Calculated properties

| Formula | Space group | Case | Functional | Remark | Result | observed |
|---|---|---|---|---|---|---|
| EuClI | Pnma, no. 62 | - | PBE+U | - | max. atomic spin moment m$_s$ 6.740 μB | - |
| GeCuPF | P4/mmm, no. 123 | - | PBE | - | V/N 15.3 Å^3/atom | - |
| LiSbS$_2$ | Pmmm, no. 47 | at 4 GPa | WC | - | N(E) within ~0.2 eV of E$_F$ 0.352 states/eV per atom; mean Fermi speed 5.386 10⁵ m/s | - |
| face-centered cubic platinum | - | - | PBE | - | bulk elastic modulus 251 GPa | bulk modulus 277 GPa (298 K) |
| IrCo$_3$GeSi$_3$ | R3, no. 146 | at 5 GPa | PW91 | - | computed VBM–CBM gap 0.00 eV | - |
| GeSi$_3$C$_3$Sn | P3m1, no. 156 | at 6 GPa | GFN1-xTB (tight binding) | - | V/N 13.5 Å^3/atom | - |
| GeSi$_5$C$_6$ | P3m1, no. 156 | - | HSE06@PBE | - | computed E$_g$ (direct) 4.154 eV | - |
| Co$_3$SSe$_2$ | P4/nmm, no. 129 | - | rev-vdW-DF2 | - | formation energy -0.35 eV per atom | - |
| HfCoNiSi$_2$ | I$\bar{4}$m2, no. 119 | - | r2SCAN | doubtful: it includes the strain energy of another functional's geometry | formation energy -0.74 eV per atom | - |
| LaAlSe$_3$ | P6$_3$/mmc, no. 194 | - | SevenNet-l3i5 (machine-learned potential) | - | formation energy -1.31 eV per atom | - |
| BaSrZrTiO$_6$ | Pmmm, no. 47 | at 6 GPa | PBE | - | unit cell dimension a 4.071 Å; lattice constant b 5.710 Å; lattice parameter c 5.717 Å; calculated density 5.749 g/cc; avg. NN distance r$_{NN}$ 2.159 Å; d$_{min}$(Ti–first shell) 1.957 Å | - |
| GaAl2P2As | Imm2 | - | CHGNet 0.3.0+D3(BJ) (machine-learned potential) | - | V/N 20.9 Å^3/atom | - |
| LuIn$_2$GaO$_6$ | R3, no. 146 | - | PBE | - | m$_e$* 0.24 m0 | - |
| Sc3In2N5 | I4/mmm | - | HSE03 | - | computed E$_g$ (direct) 1.494 eV | - |
| Al$_2$TaNbO$_8$ | Cm, no. 8 | +2.4% (010) biaxial strain | PBE | - | E(ε) − E(0) 13.72 meV atom⁻¹; average of the two in-plane principal stresses (tension taken as positive) 7.355 GPa | - |
| CsZnCrF$_6$ | Imma, no. 74 | - | PBE+U | - | net magnetic moment μ 0.33 μ_B/atom | - |